Q: What does rev-vdW-DF2 give for Au3VTe4 (P-43m) (constrained to the Ag3VTe4 lattice)?
A: The wavenumber of the lowest-lying optical phonon at the Brillouin zone centre (negative if imaginary) is 37.84 cm^-1.

Q: What does hybrid DFT (HSE06) give for FrK2F3 (P-3m1) (-1.2% uniaxial strain along [0001])?
A: The wavenumber of the lowest-lying optical phonon at the Brillouin zone centre (negative if imaginary) is 49.65 cm^-1.

Task: estimate the DFT (r2SCAN) result for Hg2Mg2STe2Se (Amm2) (on the lattice of Cd2Mg2STe2Se).
Answer: wavenumber of the lowest-lying optical phonon at the Brillouin zone centre (negative if imaginary) 20.05 cm^-1

Q: What does DFT (r2SCAN) give for cubic KTO (+1.2% strain applied along the [001] axis) (remark: doubtful: two programs disagree under PBEsol)?
A: The wavenumber of the lowest-lying optical phonon at the Brillouin zone centre (negative if imaginary) is -150.1 cm^-1.

Task: estimate the PET-OMat-S (machine-learned potential) result for ordered Ag2Si0.5Ge0.5S3 (Cm).
Answer: wavenumber of the lowest-lying optical phonon at the Brillouin zone centre (negative if imaginary) 28.56 cm^-1

Task: estimate the PET-MAD-S 1.6 (machine-learned potential) result for AlB3As4 (R3m).
Answer: wavenumber of the lowest-lying optical phonon at the Brillouin zone centre (negative if imaginary) 76.22 cm^-1

Task: estimate the DFT (PBEsol) result for A15 Mo3Sn (Pm-3n) (+0.8% biaxial strain in the (110) plane).
Answer: wavenumber of the lowest-lying optical phonon at the Brillouin zone centre (negative if imaginary) 101.5 cm^-1

Task: estimate the DFT (r2SCAN) result for MoRu3 (P63/mmc).
Answer: wavenumber of the lowest-lying optical phonon at the Brillouin zone centre (negative if imaginary) 118.7 cm^-1